[r2SCAN] monoclinic HfO2 in P21/c, As on O's site, threefold O site, charge +1, As relaxed off the site, like an interstitial beside a vacancy: off-center displacement of As = 1.30 Å